With r2SCAN, we obtain for a Ga atom (with a share of the trapped electrons; neighbours O at 1.89, 2.01 and 2.05 Å; nearest metal Zn at 2.41 Å; 2.92 Å from the defect) at interstitial H (charge -1; as a hydroxyl; nearest metals Ga at 2.4 Å, Zn at 2.4 Å, Ga at 2.7 Å, Ga at 2.8 Å and Ga at 2.8 Å) in a-Ga-Zn-O (cation ratio Ga:Zn = 1:1) (remark: a learned potential made the glass; metals trap two of the electrons, and in HSE06 such forms are almost never as stable as charge +1; includes a lasting rearrangement of the glass) a Δn$_s$ in the atomic sphere relative to the same atom without the defect of 0.16.